Simulation summary

Compound & System & Theory & Zn-O Wiberg bond order (bond to the leaving group) \\
\hline
the transition state in the aqueous cleavage of the Zn-O bond of Zn(OH)(H2O)2-OZn(OH)(H2O)2 (a cluster model of an oxide of In, Ga, Zn or Sn, such as IGZO or ITO) by water (helped by NH3) & 3 further explicit waters, etchant at 1 mol/L, hydrolysis; at this point: Zn-O breaks & ωB97M-V/SMD//B3LYP-D4 & 0.05 \\